Calculated properties

crystal, system, method, remark, energy required to break the bond at T = 0 K [eV]
gas-phase dissociation RuH(iPr-amd)(CO)2 → Ru(iPr-amd)(CO)2 + H, "iPr-amd: N,N'-diisopropylacetamidinato", B2GP-PLYP-D3(BJ)//ωB97X-D3(BJ), not checked against measurements, 2.84
the gas-phase dissociation BCl2(NHtBu) → BCl2 + NHtBu, -, CCSD(T)//ωB97X-D3(BJ), not checked against measurements, 5.57